Computed values

Crystal & Space group & System & Method & Result \\
\hline
rhombohedral CoNiSi$_{4}$ & R$\bar{3}$m & -2% uniaxial strain parallel to [11$\bar{2}$0] & LDA & theoretical band-gap energy 0.00 eV \\
cubic Cs$_{3}$CrF$_{6}$ & Fm$\bar{3}$m & - & PBE+U & ΔH$_{f}$ -3.09 eV per atom \\